Simulation summary

At the HSE06 hybrid DFT level, a complex of a zirconium substitutional on aluminum and a magnesium substitutional on aluminum in α-Al$_{2}$O$_{3}$ (#167) (in its lowest form at each charge) (remark: not checked against measurements) shows a relaxation volume (charge 0) of 14.4 Å³, a slope of the formation energy with tensile biaxial strain in the (001) plane (charge 0) of -393 meV/%, a slope of the formation energy with tensile strain under uniaxial stress along [100] (charge 0, minimum over orientations) of -148 meV/% and a slope of the formation energy with tensile strain under uniaxial stress along [100] (charge 0, maximum over orientations) of -128 meV/%. At the DD-PBE0 on HSE06 geometries level, a zinc substitutional on boron in c-BN (charge +1, spin 1, about C3v symmetry, nucleus: B with 4 N at 1.56 to 1.57 Å, 2.8 Å from the atom with the most spin, mean of 3 alike) shows an isotropic ¹¹B hyperfine coupling a of -1.95 MHz, an axial ¹¹B hyperfine coupling b (A∥ = a + 2b) of 0.25 MHz, a quadrupole coupling eQVzz/h of ¹¹B of -0.11 MHz and a net spin on the atom (in its Voronoi cell) of -0.002 electrons.